{"formula": "Ba2HfZrN4", "sg": "P4mm", "xc": "r2SCAN", "electron mass (in the ab plane) [m_e]": 0.22}
{"formula": "NbIrSi", "sg": "Pnma", "xc": "r2SCAN", "elastic constant (C11) [GPa]": 408, "elastic constant (C12) [GPa]": 196, "elastic constant (C13) [GPa]": 162, "elastic constant (C22) [GPa]": 382, "elastic constant (C23) [GPa]": 192, "elastic constant (C33) [GPa]": 478}